Computed values

When K₄ReN₃ [C2/c] is calculated with r2SCAN, the ΔE_hull is 22 meV atom⁻¹, the cohesive energy per atom is 3.55 eV atom⁻¹, the crystal density is 3.53 g cm⁻³ and the SOC-corrected formation energy is -0.382 eV atom⁻¹.
We ran HSE06 on K₃SeBrF₆ [P4/mbm] and found that its calculated band gap is 5.46 eV.